When the (001) surface plane of Zr6Ru5Pd (Immm) (film thickness 6.9 Å) is calculated with WC, the electronic density of states near the Fermi level (within about 0.2 eV) is 0.784 states/eV per atom.

When the (11-20) surface plane of Ti3MoC4 (R-3m) (film thickness 7.6 Å) is calculated with HSEsol, the electronic density of states near the Fermi level (within about 0.2 eV) is 0.252 states/eV per atom.

We ran v2-sregTM on BaPtAuBiSb (P21/m) and found that its electronic density of states near the Fermi level (within about 0.2 eV) is 0.357 states/eV per atom.

We ran HSE06 hybrid DFT on the (10-10) surface plane of YCu3Ga2 (P6_3/mmc) (film thickness 10.6 Å) and found that its electronic density of states near the Fermi level (within about 0.2 eV) is 0.323 states/eV per atom.